HfTaW in Imma | r2SCAN meta-GGA | mean Bader charge (Hf) 1.37 e | mean Bader charge (Ta) -0.13 e | mean Bader charge (W) -1.25 e
CaCu4Au in F-43m | r2SCAN meta-GGA | colour CIELAB (L*) 80 | colour CIELAB (a*) 4 | colour CIELAB (b*) 2 | colour CIELAB (C*) 5
TiTa8W2 in C2/m | r2SCAN meta-GGA | net magnetic moment 0.00 μB per atom
Ca2AuGa12 in P4/mmm | r2SCAN meta-GGA | plasma frequency 4.75 eV | rms Fermi velocity 10.2 ×10⁵ m/s | resistivity times mean free path 23.8 ×10⁻¹⁶ Ω m² | lowest plasma frequency 1.89 eV | highest plasma frequency 5.66 eV | resistivity times mean free path along best axis 17.1 ×10⁻¹⁶ Ω m²